formula, symmetry, method, ρ(300 K) [μΩ cm]
ScTiCN, R3m, r2SCAN meta-GGA, 43
La2AlSiH3, Pm, DFT (PBEsol), 28
BaCd, Pm-3m, r2SCAN meta-GGA, 27
Li2IrPd, R-3m, DFT (PBEsol), 7
BaIr2P2, I4/mmm, r2SCAN meta-GGA, 37
BaCo2In6Ga3, P6/mmm, r2SCAN meta-GGA, 19
Ti2Si2SbTe, P4mm, DFT (PBEsol), 23
Y4As3Se, Pm-3m, r2SCAN meta-GGA, 20